Calculated properties

C in Fd-3m, #227, tensile axis [100], superimposed isotropic tension held at 2 GPa, remaining stresses relaxed, with the hydrostatically expanded crystal as the stress and strain reference | r²SCAN | Cauchy stress at 30% tensile strain 202.0 GPa | Cauchy stress at 32.5% tensile strain 206.4 GPa | Cauchy stress at 35% tensile strain 208.9 GPa | Cauchy stress at 37.5% tensile strain 209.5 GPa | Cauchy stress at 40% tensile strain 207.3 GPa | Cauchy stress at 42.5% tensile strain 203.4 GPa
clean surface of amorphous HfO2, etch step *HfBr + HBr(g) → *HfBr-Br + H (on 1 O) (HBr splitting its H-Br bond; once the site has reacted with 1 HBr), lateral cell area of 1.19 nm² | HSE06-D3(BJ)//r2SCAN+rVV10 (remark: not checked against measurements; a barrierless path may exist; a lower path may exist; one patch of a glass that a learned potential made) | activation energy from the adsorbed state 0.74 eV | saddle-point energy relative to the separated reactants -0.02 eV
Al(CH3)2Cl adsorbed on Al3Sc(111) exposing both Al and Sc atoms | rev-vdW-DF2 (remark: this method missed its lab check on binding energies; some starts fell apart, so it may be short-lived) | adsorption free energy in the harmonic approximation at 200 °C and 10 Pa -0.10 eV | adsorption free energy in the harmonic approximation at 300 °C and 10 Pa 0.16 eV | adsorption free energy in the harmonic approximation at 400 °C and 10 Pa 0.42 eV
AlMe3 adsorbed on GaN(0001), with three Cl for every four top Ga atoms, adsorbed as the whole molecule, 0.95 per square nanometre | ωB97M-V//r2SCAN+rVV10 (remark: not checked against measurements; the slab has an unscreened polarization field; at best metastable, as a reacted form is lower in r2SCAN+rVV10; a bond of the surface opens) | E_ad with ½ E(Al2Me6) as the gas-phase reference -0.57 eV